DFT results

Calculations on reacted AlMe2(OiPr) (inserted into a surface Si-Si bond) on silicon (100) surface in the 2×1 reconstruction with one hydrogen atom bonded to each dimer atom (coverage 0.85 per nm²) with r2SCAN on r2SCAN+rVV10 geometries (remark: other products may be lower) yield a ΔE_vac (adsorbate-covered minus adsorbate-free surface) of -0.32 eV.

Calculations on Pd3CdO4 (space group Pm-3n) (r2SCAN structure) with r2SCAN + SOC + Boltzmann transport with a constant mean free path (remark: not checked against measurements; it has a gap, or nearly one, in some functional, so may be no metal) yield a transverse orbital magnetoresistance Δρ/ρ at Bλ = 100 T nm (averaged over three axes) of 4.3 %, a transverse orbital magnetoresistance Δρ/ρ at Bλ = 1000 T nm (averaged over three axes) of 150 %, a three-axis-averaged longitudinal orbital magnetoresistance at Bλ = 100 T·nm of 1.2 % and a three-axis-averaged longitudinal orbital magnetoresistance at Bλ = 1000 T·nm of 16 %.

With GGA-PBEsol, we obtain for monoclinic (P21/c) HfO2 with Ta on 12.5% of the cation sites and compensating vacancies on 3.12% of the cation sites (stress-free, one quasi-random Hf27Ta4O64 cell) (remark: not checked against measurements) a shortest axis of the pseudocubic unit cell of 5.082 Å, a second-longest pseudocubic lattice parameter of 5.165 Å and a maximum pseudocubic lattice parameter of 5.251 Å.

Calculations on a complex of a carbon-on-silicon antisite defect and a carbon-on-silicon antisite defect in 4H-SiC (space group P63mc) (4H polytype, charge +2, C1 symmetry, local vibrational mode: the 3rd highest of 4 found about its light atoms) with r²SCAN (remark: the structure may be metastable in r2SCAN; the structure changed as it relaxed; further local modes may be missing; may lie within the host's longitudinal optical band) yield a share of the mode's kinetic energy (on the defect's C with the longer distance to its nearest C) of 0.52, a mode kinetic energy fraction on the largest contributor of the 3 C neighbors 1.53 Å from the defect's C of 0.14, a fraction of the mode's kinetic energy on one C atom 1.53 Å from the defect C (2nd largest among 3 such atoms) of 0.09, a fraction of the mode's kinetic energy on one C atom 1.53 Å from the defect C (3rd largest among 3 such atoms) of 0.09 and an angle of the motion from the c axis (for the defect's C with the longer distance to its nearest C) of 19 degrees.

With scalar-relativistic r2SCAN, we obtain for the isolated neutral Kr–In diatomic system (lowest electronic state found, spin-unrestricted) a net number of unpaired electrons at 0.7 Å of 3, a net number of unpaired electrons at 0.8 Å of 1, a net number of unpaired electrons at 0.9 Å of 1, a net number of unpaired electrons at 1 Å of 1, a net number of unpaired electrons at 1.1 Å of 1 and a net number of unpaired electrons at 1.2 Å of 1.

With r2SCAN-D4//PBE0-D3(BJ), we obtain for the gas-phase reaction InH2(NHMe) → InH3 + HN=CH2 (remark: not checked against measurements; the saddle lies below the separated products) a HTS − H_reactants at 298 K, single step of 127.2 kJ mol⁻¹.

With LDA on r2SCAN+rVV10 geometries, we obtain for the 180° DW on (11-20) in wurtzite-type ZnSe (the armchair inversion boundary) (remark: not checked against measurements) a domain wall formation energy per unit area of 181.9 mJ/m² and a domain-wall migration barrier per unit area of 139.3 mJ/m².

With optB88-vdW//r2SCAN+rVV10, we obtain for tricarbonyl(trimethylenemethane)ruthenium adsorbed on Si3N4 (amorphous, 4.3 F and 4.3 NH per nm² of surface) (1.16 nm² cell) (remark: not checked against measurements; one patch of a glass that a learned potential made; the slab has a lower form) a molecular E_ads, negative for exothermic adsorption of -0.82 eV.

With r2SCAN+rVV10, we obtain for the reaction Ru(EtCp)2 → C14H17Ru* + H* (by C-H scission; Ru(EtCp)2 = bis(ethylcyclopentadienyl)ruthenium) on Ru(0001), with a full layer of H in fcc hollows (1.01 nm² cell) a C–H separation at the saddle point for the bond that breaks of 1.84 Å, a lower bound for the imaginary normal-mode frequency of the first-order saddle point of 620 cm-1 and a ΔE_ZPE of the transition state with respect to the isolated reactants of -0.16 eV.

With PBE0-D3(BJ) on r2SCAN+rVV10 geometries, we obtain for amorphous-phase GeS2 (over 5 cells of 102 atoms) (remark: a learned potential made the glass) a calculated median HOMO–LUMO gap at the Γ point, tail states included of 2.79 eV.

With PBE0-D3(BJ)//ωB97X-D3(BJ), we obtain for the gas-phase reaction MoCl5 + SiF(OSiH3)3 → MoCl4F + SiCl(OSiH3)3 (second reactant: a molecular model of a fluoride; surface modeled: silica) (remark: not checked against measurements) a ΔH_rxn at 298 K of 39.0 kJ mol⁻¹.

Calculations on an O atom (bonded to 3 In and 1 Zn; 3.26 Å from the defect) at an O vacancy holding one H (charge +1; as H on metal; the missing O was bonded to 4 In; nearest metals In at 2.1 Å, In at 2.2 Å, In at 2.6 Å, In at 3.0 Å and In at 3.5 Å) in amorphous In-Zn-O with In:Zn = 2:1 with r²SCAN (remark: not checked against measurements; a learned potential made the glass; without the cell's charged background, about 0.2 eV higher per unit of positive charge; with the core hole its sign may differ) yield an initial-state O 1s core-level shift (CLS) from the mean O binding energy in the defect-free film of 0.03 eV and a ΔEB(O 1s, initial state) with respect to the same site in the defect-free cell of -0.05 eV.